Computed values

LAK on r2SCAN+rVV10 geometries predicts that 2H-MoSe2 (space group P63/mmc) with Re replacing 2% of the Mo atoms (3.2×10²⁰ cm⁻³) (bulk layered crystal, periodic array of neutral dopants, at the undoped r2SCAN+rVV10 lattice, no spin-orbit coupling) (remark: the same calculation in HSE06 missed its lab check) has a calculated energy gap change due to doping, between the band edges of host character of -0.010 eV.
HSE06 on r2SCAN geometries predicts that Pb-doped SiGe (F-43m, 6.25% of Si sites substituted, 1.5×10²¹ cm⁻³) (ordered alloy, periodic array of neutral dopants, at the undoped r2SCAN lattice, no spin-orbit coupling) (remark: this method missed its lab check) has a calculated energy gap change due to doping, between the band edges of host character of -0.115 eV.
LAK on r2SCAN geometries gives InGaZnO4:Sb (R3m) at a doping concentration of 7.7×10²⁰ cm⁻³ (6.25% of Zn replaced) (crystal with Ga and Zn in separate layers, periodic array of neutral dopants, at the undoped r2SCAN lattice, site symmetry m, no spin-orbit coupling) (remark: the same calculation in HSE06 missed its lab check) a calculated energy gap change due to doping, between the band edges of host character of 0.428 eV.
TASK on r2SCAN geometries gives N-substituted 4H-SiC (P63mc, 2.08% of C atoms replaced, dopant density 1.0×10²¹ cm⁻³) (periodic array of neutral dopants, site beside 4 Si (quasi-cubic), at the undoped r2SCAN lattice, site symmetry 3m, no spin-orbit coupling) (remark: the same calculation in HSE06 missed its lab check; another form is close in energy, and other methods may prefer it) a calculated energy gap change due to doping, between the band edges of host character of -0.053 eV.
HSE06 on r2SCAN geometries gives Ge (Fd-3m) with Ga on 3.12% of the Ge sites (1.4×10²¹ cm⁻³) (periodic array of neutral dopants, at the undoped r2SCAN lattice, no spin-orbit coupling, conduction band edge taken at L) (remark: this method missed its lab check; the band edge that is followed isn't the host's outermost in this method) a calculated energy gap change due to doping, between the band edges of host character of -0.051 eV.
LAK on r2SCAN geometries predicts that N-substituted 4H-SiC (P63mc, 2.08% of Si atoms replaced, dopant density 1.0×10²¹ cm⁻³) (periodic array of neutral dopants, site beside 4 C (hexagonal), at the undoped r2SCAN lattice, site symmetry 3m, no spin-orbit coupling) (remark: not checked against measurements; another form is close in energy, and other methods may prefer it; other states lie between the host-like edges) has a calculated energy gap change due to doping, between the band edges of host character of 0.061 eV.
HSE06 on r2SCAN geometries gives hexagonal ZnO (P63mc) with Sb substituting for 2.78% of the Zn atoms (1.2×10²¹ cm⁻³) (periodic array of neutral dopants, at the undoped r2SCAN lattice, site symmetry 3m, no spin-orbit coupling) (remark: this method missed its lab check; another form is close in energy, and other methods may prefer it) a calculated energy gap change due to doping, between the band edges of host character of 0.259 eV.
HSE06 on r2SCAN geometries gives heavily doped Si (Fd-3m) with Sb substituting for 1.85% of the host atoms (9.2×10²⁰ cm⁻³) (periodic array of neutral dopants, at the undoped r2SCAN lattice, no spin-orbit coupling) (remark: this method missed its lab check) a calculated energy gap change due to doping, between the band edges of host character of -0.042 eV.
HSE06 on r2SCAN geometries predicts that In2O3 in the Ia-3 structure with 2.08% substitution of O by F (9.5×10²⁰ cm⁻³) (periodic array of neutral dopants, at the undoped r2SCAN lattice, no spin-orbit coupling) (remark: this method missed its lab check) has a calculated energy gap change due to doping, between the band edges of host character of -0.136 eV.
DFT-r2SCAN gives the P42/mnm phase of SnO2 in which titanium substitutes for 2.08% of the tin atoms (5.7×10²⁰ dopants per cm³) (periodic array of neutral dopants, at the undoped r2SCAN lattice, no spin-orbit coupling) (remark: the same calculation in HSE06 missed its lab check) a calculated energy gap change due to doping, between the band edges of host character of 0.053 eV.
LAK on r2SCAN geometries predicts that 4H-SiC (P63mc) with Al on 2.78% of the Si sites (1.3×10²¹ cm⁻³) (periodic array of neutral dopants, site beside 4 C (hexagonal), at the undoped r2SCAN lattice, site symmetry 3m, no spin-orbit coupling) (remark: the same calculation in HSE06 missed its lab check; another form is close in energy, and other methods may prefer it) has a calculated energy gap change due to doping, between the band edges of host character of -0.043 eV.
DFT-r2SCAN predicts that InGaZnO4 (R3m) with W on 11.1% of the Zn sites (1.4×10²¹ cm⁻³) (crystal with Ga and Zn in separate layers, periodic array of neutral dopants, at the undoped r2SCAN lattice, site symmetry m, no spin-orbit coupling) (remark: the same calculation in HSE06 missed its lab check) has a calculated energy gap change due to doping, between the band edges of host character of 0.127 eV.
LAK on r2SCAN geometries gives magnesium-doped InAs (F-43m) with a dopant concentration of 5.6×10²⁰ atoms/cm³ (3.12% of the indium replaced) (periodic array of neutral dopants, at the undoped r2SCAN+rVV10 lattice, no spin-orbit coupling) (remark: the same calculation in HSE06 missed its lab check) a calculated energy gap change due to doping, between the band edges of host character of 0.063 eV.
DFT-r2SCAN gives heavily doped Ge (Fd-3m) with In substituting for 0.781% of the host atoms (3.4×10²⁰ cm⁻³) (periodic array of neutral dopants, at the undoped r2SCAN lattice, no spin-orbit coupling, conduction band edge taken at L) (remark: the same calculation in HSE06 missed its lab check; the band edge that is followed isn't the host's outermost in this method) a calculated energy gap change due to doping, between the band edges of host character of -0.052 eV.
LAK on r2SCAN+rVV10 geometries predicts that 2H-MoSe2 (P63/mmc) with Nb on 12.5% of the Mo sites (2.0×10²¹ cm⁻³) (bulk layered crystal, periodic array of neutral dopants, at the undoped r2SCAN+rVV10 lattice, no spin-orbit coupling) (remark: the same calculation in HSE06 missed its lab check) has a calculated energy gap change due to doping, between the band edges of host character of -0.093 eV.
DFT-r2SCAN predicts that InGaZnO4 (R3m) with Tl on 6.25% of the In sites (7.7×10²⁰ cm⁻³) (crystal with Ga and Zn in separate layers, periodic array of neutral dopants, at the undoped r2SCAN lattice, no spin-orbit coupling) (remark: the same calculation in HSE06 missed its lab check) has a calculated energy gap change due to doping, between the band edges of host character of -0.073 eV.
DFT-r2SCAN gives ZnO (P63mc) with I on 2.78% of the O sites (1.2×10²¹ cm⁻³) (periodic array of neutral dopants, at the undoped r2SCAN lattice, no spin-orbit coupling) (remark: the same calculation in HSE06 missed its lab check) a calculated energy gap change due to doping, between the band edges of host character of 0.007 eV.
TASK on r2SCAN geometries gives Ge-doped GaN (P63mc, 1.39% of Ga sites substituted, 6.1×10²⁰ cm⁻³) (periodic array of neutral dopants, at the undoped r2SCAN lattice, no spin-orbit coupling) (remark: the same calculation in HSE06 missed its lab check) a calculated energy gap change due to doping, between the band edges of host character of -0.047 eV.
DFT-r2SCAN gives nitrogen-doped SiGe (F-43m) with a dopant concentration of 8.7×10²⁰ atoms/cm³ (3.7% of the silicon replaced) (ordered alloy, periodic array of neutral dopants, at the undoped r2SCAN lattice, no spin-orbit coupling) (remark: not checked against measurements) a calculated energy gap change due to doping, between the band edges of host character of 0.034 eV.
DFT-r2SCAN gives hexagonal GaN (P63mc) with O substituting for 6.25% of the N atoms (2.7×10²¹ cm⁻³) (periodic array of neutral dopants, at the undoped r2SCAN lattice, no spin-orbit coupling) (remark: the same calculation in HSE06 missed its lab check) a calculated energy gap change due to doping, between the band edges of host character of -0.326 eV.
LAK on r2SCAN+rVV10 geometries gives 2H-WSe2 (P63/mmc) with Nb on 4.17% of the W sites (6.7×10²⁰ cm⁻³) (bulk layered crystal, periodic array of neutral dopants, at the undoped r2SCAN+rVV10 lattice, no spin-orbit coupling) (remark: the same calculation in HSE06 missed its lab check) a calculated energy gap change due to doping, between the band edges of host character of -0.042 eV.
TASK on r2SCAN geometries gives InGaZnO4 (space group R3m) doped with 3.1×10²¹ cm⁻³ Sr on 25% of the Zn sites (crystal with Ga and Zn in separate layers, periodic array of neutral dopants, at the undoped r2SCAN lattice, no spin-orbit coupling) (remark: the same calculation in HSE06 missed its lab check) a calculated energy gap change due to doping, between the band edges of host character of 0.469 eV.
LAK on r2SCAN geometries gives 3C-SiC (space group F-43m) doped with 1.8×10²¹ cm⁻³ As occupying 3.7% of the Si sites (periodic array of neutral dopants, at the undoped r2SCAN lattice, no spin-orbit coupling) (remark: the same calculation in HSE06 missed its lab check) a calculated energy gap change due to doping, between the band edges of host character of -0.052 eV.
r2SCAN on r2SCAN+rVV10 geometries predicts that 2H-WS2 (P63/mmc) with Nb on 12.5% of the W sites (2.3×10²¹ cm⁻³) (bulk layered crystal, periodic array of neutral dopants, at the undoped r2SCAN+rVV10 lattice, no spin-orbit coupling) (remark: the same calculation in HSE06 missed its lab check) has a calculated energy gap change due to doping, between the band edges of host character of -0.119 eV.